Calculated properties

When the point defect Ge(Ti)× (site 1 of 3) in ordered TiGe0.25Si1.75 in C2, #5 (24-atom cell, from the pure elements) is calculated with MACE-MPA-0 (machine-learned potential), the formation energy is 3.65 eV. We ran revTPSS on the point defect Vac(Sb)× in a sheet of BiSbSe3 (35-atom cell, from the pure elements) (remark: doubtful: it includes the strain energy of another functional's geometry) and found that its formation energy is 2.33 eV. We ran PBEsol on the point defect Na(Nb)× (site 2 of 2) in NaLiNb2O6 in R3, #146 (40-atom cell, from the pure elements) (remark: doubtful: it includes the strain energy of another functional's geometry) and found that its formation energy is 12.70 eV. We ran PET-MAD-S 1.6 (machine-learned potential) on the point defect Vac(La)× in LaCuSb2 in P4/nmm, #129 (32-atom cell, from the pure elements) and found that its formation energy is 4.29 eV. When the point defect Vac(Cd)× (site 1 of 3) in CdZnSSe in P3m1, #156 (36-atom cell, from the pure elements) is calculated with PBE, the formation energy is 2.80 eV. When the point defect Vac(Bi)× (site 6 of 6) in Bi6Te5Se in P3m1, #156 (36-atom cell, from the pure elements) is calculated with LDA, the formation energy is 1.72 eV. When the point defect Vac(In)× (site 2 of 2) in ordered In0.5Ga0.5As in P-4m2, #115 (24-atom cell, from the pure elements) is calculated with PBE (remark: doubtful: it includes the strain energy of another functional's geometry), the formation energy is 2.54 eV. When the point defect Vac(Ni)× in Zr2Ni in I4/mcm, #140 (24-atom cell, Ni-rich) is calculated with SevenNet-l3i5 (machine-learned potential), the formation energy is 1.67 eV. When the point defect Vac(Cl)× in LuBi2O4Cl in P4/mmm, #123 (32-atom cell, from the pure elements) is calculated with PBE, the formation energy is 3.06 eV. When a neutral Te-on-S antisite in Mg3Cd3S3Te2Se in P31m (36-atom cell, from the pure elements) is calculated with MACE-MPA-0 (machine-learned potential), the formation energy is 0.51 eV. When the point defect Vac(C)× (site 1 of 2) in Pb4C3Ge in P-4m2, #115 (32-atom cell, from the pure elements) is calculated with PBE (remark: doubtful: it includes the strain energy of another functional's geometry), the formation energy is -3.30 eV. When the point defect Vac(S)× (next to 3 W) in TaWS4 in P-6m2, #187 (24-atom cell, from the pure elements) is calculated with PBE (remark: doubtful: it includes the strain energy of another functional's geometry), the formation energy is 3.32 eV. When the point defect Cu(S)× in famatinite Cu3SbS4 (32-atom cell, from the pure elements) is calculated with r2SCAN, the formation energy is 2.02 eV. When the point defect Vac(O)× (site 4 of 4) in ordered Ge0.25Si0.75O2 in P2/m, #10 (48-atom cell, from the pure elements) is calculated with LDA (remark: doubtful: it includes the strain energy of another functional's geometry), the formation energy is 7.15 eV. We ran PET-OMAD-S (machine-learned potential) on a neutral Te vacancy in a sheet of HfSeTe (48-atom cell, from the pure elements) and found that its formation energy is 2.03 eV. We ran SevenNet-0 (machine-learned potential) on the point defect F(i)× in MgO (magnesia) (32-atom cell, O-rich) and found that its formation energy is 0.92 eV.